Computed values

- Si diffusion step via Si(3+)–O–Si(3+) in Si(110)–SiO2 interface model B (across 27, with Si–O–Si angle 138°): hybrid DFT (HSE06) formation energy with respect to the atom in crystalline silicon 3.63 eV